Calculated properties

Calculations on CdLiP (R-3m) with SCAN+rVV10 yield an atomic volume of 18.8 Å³/atom.